With r²SCAN+rVV10, we obtain for the alpha-TeVO4(001) surface (space group P2_1/c, monoclinic) (film thickness 18.1 Å) (remark: doubtful: it includes the strain energy of another functional's geometry) a surface energy of 0.69 J/m2.
With DFT-PBEsol, we obtain for the HgGeSe(010) surface (space group P2_1/m, monoclinic) (film thickness 4.0 Å) a surface energy of 0.24 J/m2.
With DFT-r2SCAN, we obtain for the NaIBr3(100) surface (space group P-1, triclinic) (film thickness 11.1 Å) (remark: doubtful: it includes the strain energy of another functional's geometry) a surface energy of 0.13 J/m2.
Calculations on the Ru6Hf2C(111) surface (space group Fm-3m, cubic) (film thickness 9.1 Å) with DFT-PBEsol yield a surface energy of 2.83 J/m2.
With DFT-r2SCAN, we obtain for the ordered Ga0.8Al0.2P0.6Sb0.4(010) surface (space group Cm, monoclinic) (film thickness 4.0 Å) a surface energy of 0.56 J/m2.
Calculations on the Ir5W4Mg(110) surface (space group P4/mmm, tetragonal) (film thickness 5.9 Å) with DFT-r2SCAN yield a surface energy of 3.26 J/m2.
With DFT (LDA), we obtain for the Y2C(001) surface (space group Fd-3m, cubic) (film thickness 7.7 Å) (remark: doubtful: it includes the strain energy of another functional's geometry) a surface energy of 1.15 J/m2.
With r²SCAN+SOC, we obtain for the AgAu4Pt(110) surface (space group Cmc2_1, orthorhombic) (film thickness 8.4 Å) (remark: doubtful: it includes the strain energy of another functional's geometry) a surface energy of 1.16 J/m2.
Calculations on the CuAu3(100) surface (space group I4/mmm, tetragonal) (film thickness 9.9 Å) with DFT-HSE06 (remark: doubtful: it includes the strain energy of another functional's geometry) yield a surface energy of 1.05 J/m2.
Calculations on the Al3Zn2NiY3(10-10) surface (space group P-62m, hexagonal) (film thickness 6.0 Å) with DFT-HSE06 (remark: doubtful: it includes the strain energy of another functional's geometry) yield a surface energy of 1.37 J/m2.
With DFT-PBEsol, we obtain for the EuCl2(010) surface (space group Pnma, orthorhombic) (film thickness 4.4 Å) a surface energy of 0.11 J/m2.
With DFT-PBEsol, we obtain for the ZnPt4Co(110) surface (space group P4/mmm, tetragonal) (film thickness 5.8 Å) a surface energy of 2.29 J/m2.
Calculations on the Co3FeGe(110) surface (space group Cmcm, orthorhombic) (film thickness 7.6 Å) with HSE03 (remark: doubtful: it includes the strain energy of another functional's geometry) yield a surface energy of 2.00 J/m2.
With DFT (LDA), we obtain for the CuAg2Mg(100) surface (space group I4/mmm, tetragonal) (film thickness 10.0 Å) (remark: doubtful: it includes the strain energy of another functional's geometry) a surface energy of 1.30 J/m2.
Calculations on the (110) surface of HfZrCSi (space group P4/mmm) (12.5 Å film) with optB86b-vdW (remark: doubtful: it includes the strain energy of another functional's geometry) yield a surface energy of 1.18 J/m2.
With HSE12s, we obtain for the Ga3NiSr(100) surface (space group I4mm, tetragonal) (film thickness 10.7 Å) (remark: doubtful: it includes the strain energy of another functional's geometry) a surface energy of 0.96 J/m2.
With HSEsol, we obtain for the Cu2RhFe(100) surface (space group I-4m2, tetragonal) (film thickness 5.5 Å) (remark: doubtful: it includes the strain energy of another functional's geometry) a surface energy of 2.10 J/m2.
Calculations on the AgBO2(001) surface (space group C2/c, monoclinic) (film thickness 7.6 Å) with r²SCAN+rVV10 (remark: doubtful: it includes the strain energy of another functional's geometry) yield a surface energy of 0.80 J/m2.
Calculations on the Zn3Au2PdZr3(10-10) surface (space group P-62m, hexagonal) (film thickness 6.4 Å) with DFT-PBEsol yield a surface energy of 1.98 J/m2.
With DFT-PBEsol, we obtain for the Pb2UTeO8(001) surface (space group P2_1/c, monoclinic) (film thickness 11.9 Å) a surface energy of 0.60 J/m2.
With DFT-HSE06, we obtain for the Ru2HoSi2(100) surface (space group I4/mmm, tetragonal) (film thickness 4.1 Å) (remark: doubtful: it includes the strain energy of another functional's geometry) a surface energy of 2.42 J/m2.
Calculations on the (11-20) surface of AgMnSe2 (space group P-3m1) (3.8 Å film) with CHGNet 0.3.0 (machine-learned potential) yield a surface energy of 0.07 J/m2.
Calculations on the HfBeSi(11-20) surface (space group P6_3/mmc, hexagonal) (film thickness 9.2 Å) with LAK (remark: doubtful: it includes the strain energy of another functional's geometry) yield a surface energy of 2.37 J/m2.
Calculations on the SnLiRbF6(11-20) surface (space group P312, trigonal) (film thickness 10.8 Å) with DFT-PBEsol yield a surface energy of 0.68 J/m2.